Calculated properties

Compound	Space group	System	Theory	Remark	Result
α-quartz SiO2	P3_221	O-P pair (O_i–P_Si), q = 0, S = 1/2, approximately C2 symmetry	HSE06	-	sum of O atomic spin populations 1.02 electrons; sum of P atomic spin populations -0.02 electrons; sum of Si atomic spin populations 0.00 electrons
monoclinic ZrO2	-	Sb-on-Zr substitution (Sb_Zr), q = 0, S = 1/2, approximately C1 symmetry	r2SCAN on HSE06 geometries	this charge is never the stable one	sum of O atomic spin populations 0.61 electrons; sum of Sb atomic spin populations 0.32 electrons; sum of Zr atomic spin populations 0.07 electrons